compound, symmetry, theory, remark, result
Sc5SiSe2S2, C2/m, AM05, -, electronic DOS in a window of about ±0.4 eV centered on the Fermi energy 0.457 states/eV per atom
Mg4PtCu, I422, optB86b-vdW, doubtful: it includes the strain energy of another functional's geometry, ΔHf -0.41 eV per atom